DFT results

With EAM (force field), we obtain for Ag<sub>6</sub>Al (C2/m) a volume of 17.0 Å³/atom.
Calculations on the Rb<sub>2</sub>VF<sub>2</sub>Cl<sub>4</sub>(110) surface (C2/m) (film 5.6 angstroms in thickness) with DFT (r2SCAN) yield a net moment of 0.11 μB/atom.
With SG4, we obtain for substitutional B on the Zn site in Be<sub>3</sub>ZnSe<sub>4</sub> (P-43m) (1 in every 8 substituted) a computed widest gap near the Fermi level of 2.395 eV and a computed gap between filled and empty levels of 0.000 eV.
Calculations on neutral Ni on the W site in WCoNi<sub>2</sub> (I-4m2) (vs. pure elements, 32 atoms/cell) with r²SCAN-L (remark: doubtful: it includes the strain energy of another functional's geometry) yield a defect formation energy of 0.69 eV.